Simulation summary

Compound  Case  Theory  Remark  Result
gas-phase dissociative electron attachment e⁻ + Htfac → CH3C(O)CHCCF3⁻ + OH  parent molecule: trifluoroacetylacetone (enol)  B2GP-PLYP-D3(BJ)//ωB97X-D3(BJ)  not checked against measurements  thermochemical threshold energy at 0 K 2.50 eV
La-doped polar orthorhombic ZrO₂ (Pca2₁) with La on 12.5% of cation sites and charge-compensating vacancies on 3.12% of O sites  stress-free, one quasi-random Zr28La4O62 cell, single domain, axis 1 the long one and 3 along the polarization as counted from fluorite  r²SCAN  not checked against measurements; the polar phase is strongly distorted  piezoelectric constant e31 -0.54 C/m²; piezoelectric constant e32 -0.78 C/m²; piezoelectric constant e15 0.04 C/m²; piezoelectric constant e24 0.70 C/m²
H migration toward the Si-terminated (110) face of Mo₃Si from below  1.5 H atoms/nm², from its most stable site up to 2.15 Å deep to that on the surface, no tunneling  BEEF-vdW + harmonic transition-state theory on rescaled rev-vdW-DF2 geometries and vibrations  not checked against measurements  log10 of the rate constant in s⁻¹ (200 °C) 12.1; log10 of the rate constant in s⁻¹ (300 °C) 12.3; log10 of the rate constant in s⁻¹ (400 °C) 12.5
methylated amorphous SiO2 (a model of SiOCH), with 2.8 Si-CH3 and 1.4 OH per nm²  methanethiol adsorbed, 1.45 nm² cell  optB88-vdW//r2SCAN+rVV10  not checked against measurements; one patch of a glass that a learned potential made; the slab may have a lower form  molecular adsorption energy (negative if bound) -0.66 eV
gaseous CoH(CO)4  name: tetracarbonylhydridocobalt  r2SCAN-D4//ωB97X-D3(BJ)  not checked against measurements  anion vertical detachment energy (the anion is rearranged) 2.54 eV
CH₃CH(CH₃)O overlayer on TiN(100) with both N and Ti exposed  1.07 nm² cell  r2SCAN+rVV10//rev-vdW-DF2  not checked against measurements  mean formation energy per adsorbate (0.9 per nm², against CH4(g), H2O(g) and H2(g)) 0.87 eV; mean formation energy per adsorbate (3.7 per nm², against CH4(g), H2O(g) and H2(g)) 0.72 eV; mean formation energy per adsorbate (4.7 per nm², against CH4(g), H2O(g) and H2(g)) 0.80 eV; mean formation energy per adsorbate (5.6 per nm², against CH4(g), H2O(g) and H2(g)) 0.94 eV; mean formation energy per adsorbate (6.5 per nm², against CH4(g), H2O(g) and H2(g)) 1.28 eV
lone antimony adatom on monolayer WSe₂  unreacted with the surface  HSE06+D3(BJ)//r2SCAN+rVV10  the same calculation in r2SCAN+rVV10 missed its lab check  binding energy against the free atom (positive if bound) 0.49 eV
(111) TB in β-Ga₂O₃  -  r²SCAN  -  shortest Ga-Ga distance 2.89 Å; shortest Ga-O distance 1.81 Å; shortest O-O distance 2.53 Å